compound  space group  system  functional  result
infinite-layer SrCuO2  P4/mmm  Sr-site Re (Re_Sr), site fraction 1/8  HSE  density of states within about 0.4 eV of the Fermi energy 0.123 states/eV per atom; spin polarization near the Fermi level -21.56 %
CaMg2Cu2  C2/m  neutral Mg-on-Cu antisite (Mg_Cu), periodic cell with 45 atoms  vdW-DF3-opt2  density of states within about 0.4 eV of the Fermi energy 0.459 states/eV per atom
Hf2PdAg3  P4mm  -  r2SCAN+SOC  density of states within about 0.4 eV of the Fermi energy 0.385 states/eV per atom
molybdenum diphosphide  Cmc21  -  HSE12s  density of states within about 0.4 eV of the Fermi energy 0.128 states/eV per atom